a free-standing (112) film of 8 cation layers cut from tetragonal (P42/nmc) HfO2, indexed on a 3.6 × 3.6 × 5.2 Å cell, with 2 × (O replaced by 2 F) on each face per 36 Å² cell / r2SCAN+rVV10 (remark: not checked against measurements; it may have no barrier to the lower form; only metastable; the k-mesh can miss a band edge) / electron affinity from the bulk band edge for the surface with the higher vacuum level: 4.39 eV / depth of the bulk conduction band minimum below vacuum on the lower-vacuum-level side: 4.36 eV
polar o-phase (Pca21) Hf0.5Zr0.5O2 (011) film with 8 layers of metal ions and vacuum on both sides, c as the polar axis, Hf and Zr alternating plane by plane, 37 Å² slab cell carrying 1 added F⁻ on its positive face and the same number of added H⁺ on its negative face / r2SCAN+rVV10 (remark: not checked against measurements; sensitive to the arrangement of H; the k-mesh can miss a band edge) / electron affinity from the bulk CBM at the positive polar surface: 4.05 eV / depth of the bulk conduction band minimum below the vacuum level of the negative polar face: 1.57 eV
a free-standing (110) film of 8 cation layers cut from polar orthorhombic (Pca21) ZrO2, polar axis c, 1×2 cell, bare / one-shot HSE06 on r2SCAN+rVV10 orbitals and geometries (remark: not checked against measurements; the k-mesh can miss a band edge) / electron affinity from the bulk CBM, averaged over both surfaces: 1.24 eV